First-principles data

HSE06 run on CuInSiSe₄ [I-4, tetragonal] finished: theoretical widest gap near the Fermi level = 2.151 eV, theoretical gap between filled and empty levels = 2.151 eV